Simulation summary

In₂NiY (space group Cmcm) / DFT-r2SCAN / λ_ep⟨(ħω)²⟩ with the r²SCAN functional: 57 meV² / r2SCAN logarithmically averaged phonon energy ħω_log: 13.0 meV
GeS₄Y₅ (space group I4/m) / phonons alone in r2SCAN, at 300 K / r2SCAN electron mean free path at room temperature, including any spin-orbit correction: 7.3 nm / ρ_ph(300 K) from r2SCAN with any SOC correction: 22.16 μΩ-cm